First-principles data

rock-salt ThN in Fm-3m, S substituting for N, 1 in 16 by r²SCAN+SOC (remark: doubtful: it includes the strain energy of another functional's geometry) -> substitution energy E_sub 0.13 eV
hexagonal TaWSe₄ in P6̄m2, no. 187, P replacing Se (next to 3 W), on 1 of 16 sublattice sites by PBE+D3(BJ) -> substitution energy E_sub 1.21 eV
BaHg in Pm-3m, Cd substituting for Hg, 1 in 16 by GGA-PBE -> substitution energy E_sub 0.41 eV
trigonal Sn₂S₃Se in P3m1, no. 156, Ge replacing Sn (next to 3 S and 3 Se), on 1 of 8 sublattice sites by PBE+D3(BJ) -> substitution energy E_sub 0.73 eV